cluster of 3 Co atoms on a single layer of 1T-PtSe₂, lowest flat-lying form / r2SCAN+rVV10 / shortest Co-Co distance in the cluster: 2.37 Å / d_min to surface Se: 2.27 Å / Q_Bader of the cluster: 1.26 e / ms of the cluster (Hirshfeld, net): 5.9 μ_B / E_adh, frozen free-cluster reference (positive = bound): 3.90 eV
2-atom Co cluster on θ-TaN(0001) with a full layer of NH in the sites of the next N, lowest flat-lying form / PBEsol (remark: an idealized termination) / shortest Co-Co distance in the cluster: 2.17 Å / d_min to surface N: 1.89 Å / Q_Bader of the cluster: 0.91 e / ms of the cluster (Hirshfeld, net): 3.9 μ_B / E_adh, frozen free-cluster reference (positive = bound): 2.86 eV
Co_5 cluster on α-cristobalite SiO₂(101) with 4.9 Si-CH₃ groups per nm², lowest heaped or upright form / r2SCAN+rVV10 / shortest Co-Co distance in the cluster: 2.23 Å / d_min to surface H: 1.79 Å / Q_Bader of the cluster: 0.08 e / ms of the cluster (Hirshfeld, net): 10.9 μ_B / E_adh, frozen free-cluster reference (positive = bound): 1.03 eV
4-atom cobalt nucleus on the clean ZrN(100) surface, lowest heaped or upright form / r2SCAN+rVV10 / shortest Co-Co distance in the cluster: 2.22 Å / d_min to surface N: 1.88 Å / Q_Bader of the cluster: -0.86 e / ms of the cluster (Hirshfeld, net): 6.9 μ_B / E_adh, frozen free-cluster reference (positive = bound): 7.57 eV
cobalt cluster containing 2 atoms, supported on tantalum(110), lowest flat-lying form / r2SCAN+rVV10 (remark: its magnetic state differs between methods) / shortest Co-Co distance in the cluster: 2.60 Å / d_min to surface Ta: 2.46 Å / Q_Bader of the cluster: -0.97 e / ms of the cluster (Hirshfeld, net): 3.4 μ_B / E_adh, frozen free-cluster reference (positive = bound): 7.65 eV
a 5-atom Co cluster on TiN(111), with a full layer of NH in the places of the next N, lowest heaped or upright form / r2SCAN+rVV10 (remark: an idealized termination) / shortest Co-Co distance in the cluster: 2.44 Å / d_min to surface N: 1.88 Å / Q_Bader of the cluster: 1.70 e / ms of the cluster (Hirshfeld, net): 1.1 μ_B / E_adh, frozen free-cluster reference (positive = bound): 7.41 eV
Co_2 cluster on graphene, lowest heaped or upright form / r2SCAN+rVV10 / shortest Co-Co distance in the cluster: 2.14 Å / d_min to surface C: 2.18 Å / Q_Bader of the cluster: 0.34 e / ms of the cluster (Hirshfeld, net): 4.1 μ_B / E_adh, frozen free-cluster reference (positive = bound): 1.47 eV
cluster of 2 Co atoms on a single layer of 1T-HfS₂, lowest flat-lying form / r2SCAN+rVV10 / shortest Co-Co distance in the cluster: 2.37 Å / d_min to surface S: 2.12 Å / Q_Bader of the cluster: 0.66 e / ms of the cluster (Hirshfeld, net): 2.2 μ_B / E_adh, frozen free-cluster reference (positive = bound): 4.75 eV